Simulation summary

Bi₄Te₃Se₃ (Cm) by optB86b-vdW -> calculated density 7.59 g cm⁻³, energy above the convex hull of competing phases 1 meV/atom